Computed values

r²SCAN+rVV10 run on AgCu2AsTe4 (space group I-42m) finished: shear modulus = 18 GPa, Young's modulus (Y) = 50 GPa
r2SCAN run on SrCaZn2As3 (space group C2/m) finished: shear modulus = 39 GPa, Young's modulus (Y) = 95 GPa
r²SCAN+rVV10 run on Ag2ZnSnS4 (space group I-4) finished: shear modulus = 15 GPa, Young's modulus (Y) = 42 GPa
r²SCAN+rVV10 run on AgMg2AlS4 (space group I-42m) finished: shear modulus = 21 GPa, Young's modulus (Y) = 56 GPa
r2SCAN run on DyS2 (space group P4/nmm) finished: shear modulus = 49 GPa, Young's modulus (Y) = 126 GPa
r2SCAN run on MgCd3(CO3)4 (space group R-3) finished: shear modulus = 43 GPa, Young's modulus (Y) = 114 GPa
r²SCAN+U run on CoTiO3 (space group R-3) finished: shear modulus = 77 GPa, Young's modulus (Y) = 204 GPa
r2SCAN run on Ti4CN (space group Imma) finished: shear modulus = 58 GPa, Young's modulus (Y) = 154 GPa
r2SCAN run on Ti5Al2Sn (space group I4/mmm) finished: shear modulus = 70 GPa, Young's modulus (Y) = 175 GPa
r2SCAN run on W2Mo (space group Fmmm) finished: shear modulus = 151 GPa, Young's modulus (Y) = 388 GPa
r²SCAN+rVV10 run on BaIn2Te2Se2 (space group F222) finished: shear modulus = 15 GPa, Young's modulus (Y) = 38 GPa
r²SCAN+rVV10 run on K3NaSe2 (space group Ibam) finished: shear modulus = 8 GPa, Young's modulus (Y) = 20 GPa
r²SCAN+U run on CaLaCoNbO6 (space group Pc) finished: shear modulus = 67 GPa, Young's modulus (Y) = 177 GPa
r2SCAN run on Ra4SrZr5O15 (space group R-3m) finished: shear modulus = 98 GPa, Young's modulus (Y) = 246 GPa
r²SCAN+rVV10 run on GaAlP2 (space group R3m) finished: shear modulus = 54 GPa, Young's modulus (Y) = 135 GPa
r2SCAN run on Sr4V4O11 (space group C2) finished: shear modulus = 59 GPa, Young's modulus (Y) = 149 GPa
r²SCAN+D4 run on Ac3N2 (space group R-3m) finished: shear modulus = 13 GPa, Young's modulus (Y) = 36 GPa
r2SCAN run on FeNi12Si3 (space group P4/mmm) finished: shear modulus = 114 GPa, Young's modulus (Y) = 295 GPa
r2SCAN run on MgFe6Ge6 (space group P6/mmm) finished: shear modulus = 75 GPa, Young's modulus (Y) = 187 GPa
r2SCAN run on Na2Mg5InSn2 (space group P63/mmc) finished: shear modulus = 17 GPa, Young's modulus (Y) = 42 GPa
r2SCAN run on SnSi29N40 (space group Pm) finished: shear modulus = 125 GPa, Young's modulus (Y) = 321 GPa
r2SCAN run on DyIr6B4 (space group P6/mmm) finished: shear modulus = 132 GPa, Young's modulus (Y) = 337 GPa
r2SCAN run on Ba2SnS4 (space group P21/c) finished: shear modulus = 12 GPa, Young's modulus (Y) = 33 GPa
r²SCAN+rVV10 run on Ba3Lu4O9 (space group R32) finished: shear modulus = 59 GPa, Young's modulus (Y) = 153 GPa
r²SCAN+rVV10 run on In4Se3S2 (space group C2/m) finished: shear modulus = 14 GPa, Young's modulus (Y) = 36 GPa
r2SCAN run on Sc3P2S (space group Immm) finished: shear modulus = 74 GPa, Young's modulus (Y) = 180 GPa
r2SCAN run on Mo5Mn6Si8 (space group Pnma) finished: shear modulus = 112 GPa, Young's modulus (Y) = 276 GPa
r²SCAN+rVV10 run on CdZn3Se4 (space group P-43m) finished: shear modulus = 24 GPa, Young's modulus (Y) = 65 GPa
r²SCAN+U run on Sr4Mn3O10 (space group Cmce) finished: shear modulus = 61 GPa, Young's modulus (Y) = 156 GPa
r2SCAN run on Ba3Nb2S7 (space group I4/mmm) finished: shear modulus = 37 GPa, Young's modulus (Y) = 95 GPa
r²SCAN+U run on Fe2V4O13 (space group P21/c) finished: shear modulus = 29 GPa, Young's modulus (Y) = 70 GPa
r2SCAN run on La2ThB6C3 (space group R-3m) finished: shear modulus = 112 GPa, Young's modulus (Y) = 272 GPa